Simulation summary

| crystal | space group | system | theory | remark | result |
|---|---|---|---|---|---|
| W₂MoSi₆ | C222, no. 21 | neutral Si-on-W antisite defect (Si_W), 36-atom cell, chemical potentials of the pure elements | DFT-PBEsol | - | formation energy E_f 4.27 eV |
| Hf₂AlRu₃ | P-3m1, no. 164 | - | DFT (LDA) | - | formation energy per atom -0.78 eV atom⁻¹ |
| Cd₂SnSiO₆ | R3, no. 146 | - | DFT-PBE | - | average volume per atom 11.9 Å³/atom |
| SnPbSi2 | P3m1 | - | PW91 | doubtful: it includes the strain energy of another functional's geometry | formation energy per atom 0.35 eV atom⁻¹ |
| ScGe₂SbTe₅ | P3m1, no. 156 | neutral vacant Sb site (Va_Sb), 36-atom cell, chemical potentials of the pure elements | PET-OMAD-S (machine-learned potential) | doubtful: it includes the strain energy of another functional's geometry | formation energy E_f 1.09 eV |
| Li₂CdZnP₂ | R3m, no. 160 | Bi substitutional on Cd (Bi_Cd), dopant: Bi, 25% | DFT-PBE | doubtful | total spin moment per cell 0.097 μ_B; max. atomic spin moment ms 0.019 μ_B |
| TeSe₅ | C2, no. 5 | (100) slab, 15.8 Å thick film | DFT-PBEsol | - | VBM depth below vacuum 5.50 eV |
| ZrTiGe₂Si₂ | C2, no. 5 | (100) slab, 8.7 Å thick film | DFT-r2SCAN | doubtful: it includes the strain energy of another functional's geometry | surface energy per unit area 1.49 J/m^2 |
| InGa₃N₄ | Amm2, no. 38 | neutral H interstitial defect (Hᵢ), -0.5% equibiaxial strain in (010) ∥ cubic {110}, supercell size: 32 atoms, pure elemental reservoirs | SCAN | doubtful: it includes the strain energy of another functional's geometry | formation energy E_f 1.73 eV |
| In | Fm-3m, no. 225 | substitutional Hg (Hg_In), on 1 of 27 sublattice sites | PET-OMAD-S (machine-learned potential) | - | substitutional energy 0.00 eV |
| ReAg2Cl6 | R-3 | - | LAK | - | calculated electronic gap between occupied and empty levels 1.887 eV |
| SnSSe | Cm, no. 8 | - | PET-MAD-S 1.6+D3(BJ) (machine-learned potential) | - | average volume per atom 24.5 Å³/atom |
| Ti3CN2 | Immm | - | DFT-r2SCAN | doubtful: it includes the strain energy of another functional's geometry | energy relative to the composition-weighted average of TiN and TiC in their Fm-3m forms -34.95 meV atom⁻¹ |
| GeSi4C | Imm2 | (010) surface, 7.3 Å film | DFT-PBE | - | work function 4.75 eV |
| Si₂CO₆ | C222, no. 21 | - | DFT-PBEsol | - | formation energy per atom -2.15 eV atom⁻¹ |
| Al₂AsP | Pmc2₁, no. 26 | (010) slab, 13.6 Å thick film | MACE-MPA-0 (machine-learned potential) | - | surface energy per unit area 0.63 J/m^2 |
| InGaO₃ | R-3, no. 148 | (0001) slab, 4.7 Å thick film | DFT-PBEsol | - | avg. NN distance rNN 1.995 Å; slab thickness between the outermost nuclei 3.038 Å; minimum interatomic distance 1.992 Å |
| WVS₂Se₂ | P3m1, no. 156 | neutral vacant W site (Va_W), periodic cell with 24 atoms | PBE+D3(BJ) | - | mean outward displacement of first-shell atoms from the defect site -0.015 Å; largest atomic shift in the host crystal 0.112 Å |
| ScGaAlN₃ | P3m1, no. 156 | - | DFT-PBE | - | a-axis length 3.284 Å; c-axis length 15.84 Å |
| FePTe₃ | C2/m, no. 12 | ultrathin sheet, number of layers: 1 | rev-vdW-DF2 | - | CBM depth below vacuum 4.88 eV |
| TiHfCN | R3m, no. 160 | Pb substitutional on Hf (Pb_Hf), on 1 of 7 sublattice sites | DFT-r2SCAN | - | a-axis length 3.174 Å; c-axis length 15.55 Å; average bond length at the dopant site (6 nearest neighbors) 2.434 Å; lattice volume change on a per-atom basis 3.161 % |
| Co₅Pt₄Pd | P4/mmm, no. 123 | - | EAM (force field) | - | polycrystalline shear modulus in the Voigt-Reuss-Hill approximation 66.32 GPa; modulus of elasticity (Hill average) 181.2 GPa; elastic stiffness coefficient c11 334.2 GPa; elastic stiffness coefficient c12 153.5 GPa; elastic stiffness coefficient c13 201.3 GPa; elastic stiffness coefficient c33 252.5 GPa |
| Ta₂NbV₃N₆ | P-6, no. 174 | - | PET-MAD-S 1.6 (machine-learned potential) | - | formation energy per atom -1.25 eV atom⁻¹ |
| Ba₃Ca | P6₃/mmc, no. 194 | - | DFT-r2SCAN | - | density of states within about 0.4 eV of the Fermi energy 1.661 states/eV per atom |